Al10Co4TiTa (C2/m, no. 12) was studied in hybrid DFT (HSE06) (remark: doubtful: the cell and its end members may not have kept one structure), where its ΔE_mix vs. P2/m TiCo2Al5 and P2/m TaCo2Al5 equals 0.402 meV atom⁻¹.